Calculated properties

* InAs with 6% GaAs, doped with 10^19.39 cm⁻³ Zn, grown at 900 °C with anion share 0.53: HSE (33% exact exchange) defect energies in mass action log10 of the hole concentration in cm⁻³ 19.34, log10 of the compensating charge density in cm⁻³ 18.16, log10 of the solid solubility limit in atoms/cm³ 20.42, dopant chemical potential relative to saturation -0.227 eV
* PdGe2Te2Se2 [R-3m], (0001) surface: r2SCAN E_surf 0.03 J m⁻²
* LaUSe2 [R-3m]: r2SCAN formation energy -1.84 eV/atom
* SnSbTe [P3m1]: r²SCAN+rVV10 volume 31.8 Å³ per atom
* CaLu3O2N2 [P4/mmm], (001) surface: PBE E_surf 0.93 J m⁻²
* wolframite-type ScTaO4: r2SCAN D_calc 6.89 g/cm³, signed distance to the hull of all other phases (positive above) -72 meV per atom, cohesive energy per atom 7.35 eV/atom
* ZnSb2F12 [R-3]: r²SCAN+rVV10 formation energy -2.53 eV/atom
* CaYPtGe [Amm2]: r2SCAN volume 23.2 Å³ per atom